Simulation summary

tetragonal K4RbBr5 (I4/mmm, No. 139) was studied in r²SCAN+rVV10, where its in-plane (ab) hole effective mass equals 3.2 m0 and its hole effective mass along c equals 4.9 m0.

Within r²SCAN, tetragonal In5RhPr (P4/mmm, No. 123) is found to have an average interband contribution to Im(ε) in the 800–2500 nm range of 28.